According to DD-r2SCAN, Zn on Si's site next to interstitial F in diamond cubic Si (Fd-3m) (net spin 2 μB at charge +1 and 1 μB at charge 0) (remark: the spin is unsure) has a configuration-coordinate difference ΔQ between the q = +1 and q = 0 equilibrium geometries of 3.00 amu^½ Å and a maximum displacement of any atom between the q = +1 and q = 0 geometries of 0.49 Å.